Simulation summary

crystal, case, theory, remark, Ba–As distance for the 3 nearest As atoms among the neighbors of Ba and of its initial site [Å], Ba–As distance (4th nearest As among the neighbors of Ba and of its original site) [Å]
zinc-blende GaAs, "barium atom occupying a gallium lattice site, defect charge -1, Ba relaxes away from the ideal site", GGA-PBEsol, "its small supercell probably lowers the symmetry; from a small supercell, whose images affect the defect strongly", 2.98, 3.01